formula, space group, case, method, remark, calculated band gap [eV], observed
MoPdV, "P4/nmm, no. 129", -, vdW-DF3-opt2, -, 0.00, -
Al4BGaP6, "Cm, no. 8", -, PBEsol+D3(BJ), -, 1.01, -
HgO (mercury monoxide), "P3_221, no. 154", +1.5% isotropic strain within the (11-20) plane, HSE12s, -, 2.71, unstrained HgO (Pnma): band gap 2.19 eV (photoconductivity)
AsB4N2P, "P3m1, no. 156", at 3 GPa, TM, -, 0.00, -
MoV5, "P-3m1, no. 164", -1.2% isotropic strain within the (0001) plane, DFT (PBEsol), -, 0.00, -
CuAlO2 (copper aluminum dioxide), "Pna2_1, no. 33", -, hybrid DFT (HSE06), -, 1.92, -
Al5As2NPSb, "Cm, no. 8", -, AM05, -, 0.00, -
AuPt2Sn, "P4/mmm, no. 123", -, hybrid DFT (HSE06), -, 0.00, -
V2NbSi2, P4/mbm, on the lattice of Ti2NbSi2, DFT (LDA), -, 0.00, -
Bi2O2S (bismuth oxysulphide), "Pnnm, no. 58", -, hybrid DFT (HSE06), -, 1.59, -
CsHS (cesium bisulfide), "P2_1/m, no. 11", -, DFT (PBEsol), -, 3.11, -
HfW2TiO8, Cmmm, -, DFT (LDA), -, 0.00, -
PdPt3Si2, "Cm, no. 8", -, vdW-DF-cx, -, 0.00, -
F3KLi2, "Immm, no. 71", -0.8% isotropic strain within the (010) plane, HISS, -, 10.74, -
NaO (disodium peroxide), "P6_3/mmc, no. 194", at 4.5 GPa, hybrid DFT (HSE06), -, 4.18, -
Mn2OsSi, F-43m, -, hybrid DFT (HSE06), not the ground state, 0.00, -
AuSiAs, R3m, +3% uniaxial strain along [11-20], DD-RSH-CAM, -, 1.11, -
kesterite copper zinc tin sulphide, -, -, HISS, -, 2.10, -
Al4Ga3Sr2Zn, "P-4m2, no. 115", at the lattice parameters of La2ZnGa3Al4, hybrid DFT (HSE06), -, 0.00, -
AsN6Sb, "R3, no. 146", -, hybrid DFT (HSE06), -, 1.66, -
BrCl2HNa4, "P2/m, no. 10", -, hybrid DFT (HSE06), -, 4.97, -
Ba2ZrGeO6, Fm-3m, -, r²SCAN-L, -, 4.12, -
Cd2Mg2S3Se, "P1, no. 1", -, DD-r²SCANH, -, 3.40, -
Ac2O3 (actinium sesquioxide), "P-3m1, no. 164", -, DFT (PBEsol), -, 3.52, -
AgAuSe4SiZn, "I-4, no. 82", -, hybrid DFT (HSE06), -, 1.00, -
cubic BAs, F-43m, +2% uniaxial strain along [001], GW (G0W0 from PBEsol), -, 1.64, unstrained BAs (F-43m): band gap 1.8 eV (approximate value)
GaO3Ti, "R-3, no. 148", -, PBEsol+DMFT, -, 0.00, -
CaPdNiP2, F222, -, rVV10, -, 0.00, -
κ-Co3AlC, Pm-3m, -, DFT (r2SCAN), -, 0.00, -
CsKLuInCl6, R3, on the lattice of CsKScInCl6, PBE0, -, 4.94, -
alpha-calcium difluoride, -, uniaxial strain ε = +0.75% along [110], hybrid DFT (HSE06), -, 9.41, unstrained CaF2 (Fm-3m): band gap 12.0 eV (approximate value)
CN6O, Pnma, at 2 GPa, B3LYP, -, 5.10, -